Q: What does r2SCAN+DMFT at 600 K with a fixed double counting give for orthorhombic Ag3Co6C in Fmmm (double counting: fixed, bands: r2scan, kelvin: 600)?
A: The DMFT magnetic-ion character of the band-edge states (lesser of the two edge values, 0 if there is no gap or a broad band defines it) is 0.00 % and the mean persistent Co moment (DMFT) is 0.87 Bohr magnetons.

Q: What does r2SCAN+rVV10 give for hexagonal CoGeNS2 in P63/mmc?
A: The net magnetic moment μ is 0.00 μB/atom.

Task: estimate the DFT (r2SCAN) result for trigonal Sn2FeGe in P-3m1.
Answer: ΔEf 0.05 eV/atom

Q: What does DFT (r2SCAN) give for trigonal Ge3WN6 in P3m1?
A: The V/N is 11.8 Å³ per atom.

Q: What does r2SCAN+rVV10 give for monoclinic GeMo2O7 in P2/c?
A: The net magnetic moment μ is 0.00 μB/atom.

Q: What does hybrid DFT (HSE06) give for triclinic CdBr2Cl3 in P-1?
A: The calculated band gap is 1.87 eV.

Q: What does DFT (r2SCAN) give for rhombohedral Co4Nb5Ge in R3m?
A: The ρ is 8.65 g/cc, the energy relative to competing phases is 214 meV per atom, the E_coh per atom is 5.52 eV/atom and the Fermi-level density of states is 0.48 per eV per atom.

Q: What does r2SCAN+U give for V4O9(OH) in Aem2?
A: The ΔEf is -2.17 eV/atom.

Task: estimate the r2SCAN+rVV10 result for monoclinic BiSbSe4 in C2/m.
Answer: ΔEf -0.29 eV/atom

Task: estimate the r2SCAN+rVV10 result for triclinic InNi2Sb3 in P1.
Answer: ρ 7.28 g/cc, energy relative to competing phases 43 meV per atom, E_coh per atom 3.68 eV/atom and Fermi-level density of states 0.34 per eV per atom

Task: estimate the DFT (r2SCAN) result for triclinic Hf3Th7O20 in P1.
Answer: net magnetic moment μ 0.00 μB/atom

Task: estimate the r2SCAN+rVV10 result for monoclinic WMnSiS6 in P21/m.
Answer: ρ 4.29 g/cc, energy relative to competing phases 32 meV per atom and E_coh per atom 4.69 eV/atom